Calculated properties

Si, sulfur–chlorine complex (S$_{Si}$–Cl$_{i}$), M$_{tot}$ = 0 μ_B at q = +1, M$_{tot}$ = 1 μ_B at q = 0
functional: HSE06
remark: it has rearranged away from the named sites; one vibration describes it poorly; from an extrapolated curve; such barriers missed their lab check, and real ones can be far lower
classical barrier for electron capture at charge state +1 (configuration-coordinate diagram): 0.02 eV
Marcus barrier for conduction-band electron capture by the +1 charge state: 0.03 eV
hole capture barrier from Marcus theory (initial charge state 0): 0.29 eV

m-HfO$_2$, interstitial rhodium (Rh$_{i}$), M$_{tot}$ = 0 μ_B at q = +3, M$_{tot}$ = 1 μ_B at q = +2
functional: DD-r2SCAN
remark: a lower electronic state was found; the host also self-traps holes; such barriers missed their lab check, and real ones can be far lower
classical barrier to hole trapping by the defect in charge state +2, from configuration-coordinate curves: 0.00 eV
hole capture barrier from Marcus theory (initial charge state +2): 0.02 eV